In2Ga5As7 (P1, No. 1), point defect V(As)^{×} (site 7 of 7), 28-atom supercell / DFT (LDA) (remark: doubtful) / total spin moment ms of the cell: 0.000 μ_B / maximum site-projected spin moment: 0.000 μ_B
AlOCl (Pmmn, No. 59), freestanding sheet, layer count 2 / DFT (LDA) / E_vac − E_CBM: 2.45 eV
ordered Ga0.75Al0.25Sb (P3m1, No. 156), point defect Se(Sb) (site 1 of 4), 1 of 16 replaced / MACE-MPA-0 (machine-learned potential) / energy of substitution: -0.33 eV
cubic InN, point defect N(i)^{×}, 32-atom supercell, N-rich conditions / r2SCAN+D4 (remark: doubtful: it includes the strain energy of another functional's geometry) / defect formation energy: 3.52 eV
Ba2CaPbTi4O12 (I4/mmm, No. 139) / DFT-PBEsol / enthalpy of formation: -2.97 eV/atom
VIr3 (Pm-3m), (111) surface, 8.8 Å film / DFT-r2SCAN / electronic DOS in a window of about ±0.2 eV centered on the Fermi energy: 0.914 states/eV per atom
K2HgO2 (100) surface (I4/mmm, No. 139), 7.8 Å slab / revPBE+D3(BJ) / valence band maximum below the vacuum level: 2.62 eV
NaPF6 (Fm-3m, No. 225) / DFT-PBEsol / enthalpy of formation: -2.78 eV/atom
NiAl4 (10-11) surface (R-3m, No. 166), 4.9 Å slab / MACE-MPA-0 (machine-learned potential) / γ_surf: 1.09 J/m2
Al3Sb2P (Cmc2_1, No. 36) / DFT-HSE06 / theoretical band-gap energy: 1.94 eV
Zr2SiGeO8 (I-4, No. 82) / DFT (LDA) / theoretical band-gap energy: 4.03 eV
ZrSnSe4 (P2/m, No. 10) / PET-OMat-S (machine-learned potential) (remark: doubtful: it includes the strain energy of another functional's geometry) / enthalpy of formation: -0.77 eV/atom